AM05 run on CsCl-type IrAl, As substitutional on Ir (AsIr), substitution level 1/16 finished: density of states N(E) averaged over approximately E_F ± 0.4 eV = 0.309 states/eV per atom
HSE06 run on MoIrSi in Pnma, neutral Si vacancy defect (VSi), supercell size: 24 atoms finished: density of states N(E) averaged over approximately E_F ± 0.4 eV = 0.456 states/eV per atom
PBEsol run on Y4AgZn in P4/mmm finished: density of states N(E) averaged over approximately E_F ± 0.4 eV = 1.237 states/eV per atom
r2SCAN+D4 run on AgCu2Al2In2 in Amm2 finished: density of states N(E) averaged over approximately E_F ± 0.4 eV = 0.342 states/eV per atom
PBEsol run on CuGa4Al in I4/mcm, In substitutional on Ga (InGa), 12.5% In substitution finished: density of states N(E) averaged over approximately E_F ± 0.4 eV = 0.317 states/eV per atom
optB86b-vdW run on Sn2Ge5 in P-1, Sb substitutional on Ge (SbGe) (site 2 of 5), substitution level 1/20 finished: density of states N(E) averaged over approximately E_F ± 0.4 eV = 0.176 states/eV per atom
HSE06 run on Nb3MoN4 in P-6m2 finished: density of states N(E) averaged over approximately E_F ± 0.4 eV = 0.250 states/eV per atom
r²SCAN run on Fe2Si in P-3m1 (remark: doubtful) finished: density of states N(E) averaged over approximately E_F ± 0.4 eV = 0.417 states/eV per atom, spin polarization around the Fermi energy = 34.57 %, maximum local spin moment = 2.801 μB
PBEsol run on Y2PtCu4Ga3 in P-4m2, La substitutional on Y (LaY), substitution level 1/8 finished: density of states N(E) averaged over approximately E_F ± 0.4 eV = 0.530 states/eV per atom
r²SCAN run on HfZr3Sb2P2 in P3m1, Se substitutional on P (SeP) (next to 3 Hf and 3 Zr), substitution level 1/8 finished: density of states N(E) averaged over approximately E_F ± 0.4 eV = 0.275 states/eV per atom
HSEsol run on Co2ZrSi2 in I4/mmm, Au substituting for Co, 1 in 10 finished: density of states N(E) averaged over approximately E_F ± 0.4 eV = 0.325 states/eV per atom
PBEsol run on Pb3Sn2HgTe6 in Pm, Ga substitutional on Pb (GaPb) (site 2 of 3), substitution level 1/6 finished: density of states N(E) averaged over approximately E_F ± 0.4 eV = 0.322 states/eV per atom
r²SCAN run on RhPtPd4 in C2/m finished: density of states N(E) averaged over approximately E_F ± 0.4 eV = 1.746 states/eV per atom
HSE06 run on Ca2AgIn5 in I4/mmm, neutral H at an interstitial site (H_i), supercell size: 32 atoms finished: density of states N(E) averaged over approximately E_F ± 0.4 eV = 0.369 states/eV per atom
HSE06 run on SrZn2Al6 in P4/mmm, Ca substitutional on Sr (CaSr), substitution level 1/4 (remark: doubtful) finished: density of states N(E) averaged over approximately E_F ± 0.4 eV = 0.339 states/eV per atom
HSE06 run on MgZr3Pt2PdIn2 in Cm, neutral Zr vacancy defect (VZr) (13-fold site), supercell size: 27 atoms finished: density of states N(E) averaged over approximately E_F ± 0.4 eV = 0.471 states/eV per atom
r²SCAN run on Ba2ScRuO6 in Fm-3m, Rb substituting for Ba, 1 in 6 (remark: not the ground state) finished: density of states N(E) averaged over approximately E_F ± 0.4 eV = 0.244 states/eV per atom, spin polarization around the Fermi energy = 95.24 %, total magnetic moment per cell = 8 μB, maximum local spin moment = 1.867 μB
r²SCAN run on La4Zr3TiSi4 in I-42m finished: density of states N(E) averaged over approximately E_F ± 0.4 eV = 1.102 states/eV per atom, mixing energy relative to LaZrSi and LaTiSi in the P4/nmm structure = 7.566 meV per atom
PBEsol run on BaCu4Se3 in Cmcm, neutral Ba vacancy defect (VBa), supercell size: 32 atoms finished: density of states N(E) averaged over approximately E_F ± 0.4 eV = 0.371 states/eV per atom
LDA run on Sc3Zn7Ga2 in C2/m finished: density of states N(E) averaged over approximately E_F ± 0.4 eV = 0.629 states/eV per atom
PBEsol run on Y3GeTe2 in C2/m finished: density of states N(E) averaged over approximately E_F ± 0.4 eV = 0.320 states/eV per atom
PBEsol run on NaBaTa2O6 in Cmmm, neutral O vacancy defect (VO) (site 2 of 2), supercell size: 30 atoms finished: density of states N(E) averaged over approximately E_F ± 0.4 eV = 0.229 states/eV per atom
HSE06 run on La5Pb3Se in P63/mcm finished: density of states N(E) averaged over approximately E_F ± 0.4 eV = 0.528 states/eV per atom
HSE06 run on Ca4GaP in P4/mmm, Al substitutional on Ga (AlGa), 12.5% Al substitution finished: density of states N(E) averaged over approximately E_F ± 0.4 eV = 0.298 states/eV per atom
LDA run on Sc4CSe3 in Cmmm finished: density of states N(E) averaged over approximately E_F ± 0.4 eV = 0.375 states/eV per atom
PBEsol run on Mg4In5Ga in P-1 finished: density of states N(E) averaged over approximately E_F ± 0.4 eV = 0.391 states/eV per atom
LDA run on B11 TiAu in P4/nmm finished: density of states N(E) averaged over approximately E_F ± 0.4 eV = 0.613 states/eV per atom
PBEsol run on La2Rh2Au in Cmmm, neutral La vacancy defect (VLa), supercell size: 25 atoms finished: density of states N(E) averaged over approximately E_F ± 0.4 eV = 0.589 states/eV per atom
PBEsol run on 312 MAX phase Zr3C2Sn, neutral C vacancy defect (VC), supercell size: 36 atoms finished: density of states N(E) averaged over approximately E_F ± 0.4 eV = 0.360 states/eV per atom
r2SCAN+SOC run on Sc5Si2Bi in Fmmm, Zn substitutional on Si (ZnSi), substitution level 1/8 finished: density of states N(E) averaged over approximately E_F ± 0.4 eV = 1.035 states/eV per atom
HSE06 run on rock-salt TiN in Fm-3m, Pd substituting for Ti, 6.25% Pd finished: density of states N(E) averaged over approximately E_F ± 0.4 eV = 0.350 states/eV per atom
r²SCAN run on Ag2Cu3Al2 in R3m finished: density of states N(E) averaged over approximately E_F ± 0.4 eV = 0.295 states/eV per atom